DFT results

HSE06 on r2SCAN geometries predicts that a Ga atom (bonded to 4 O; to 5 O without the defect; 1.95 Å from the defect) at an O vacancy (charge +2; the missing O was bonded to 3 Ga and 1 Zn; nearest metals Ga at 1.9 Å, Ga at 2.3 Å, Zn at 2.5 Å, Ga at 2.8 Å and Ga at 3.0 Å) in amorphous oxide of Ga and Zn in the atomic ratio 5:1 (remark: such values missed their lab check; a learned potential made the glass; includes a lasting rearrangement of the glass) has a ⁷¹Ga quadrupolar coupling constant C_Q of 13.9 MHz.
LAK on r2SCAN geometries predicts that a Ga atom (bonded to 4 O; 3.96 Å from the defect) at an O vacancy (charge 0; the missing O was bonded to 1 In and 2 Ga; nearest metals Ga at 1.3 Å, Ga at 1.4 Å, In at 2.6 Å, Ga at 3.3 Å and In at 3.7 Å) in amorphous In-Ga oxide (In:Ga = 1:5) (remark: such values missed their lab check; a learned potential made the glass; the sign means little, as η is near 1) has a ⁷¹Ga quadrupolar coupling constant C_Q of 15.5 MHz.
HSE06 on r2SCAN geometries predicts that a Ga atom (bonded to 4 O; 2.79 Å from the defect) at interstitial H (charge +1; as a hydroxyl; nearest metals Ga at 2.5 Å, Ga at 2.5 Å, Ga at 2.8 Å, Ga at 2.9 Å and Ga at 3.2 Å) in amorphous-phase Ga<sub>2</sub>O<sub>3</sub> (remark: such values missed their lab check; a learned potential made the glass; includes a lasting rearrangement of the glass) has a ⁷¹Ga quadrupolar coupling constant C_Q of -22.0 MHz.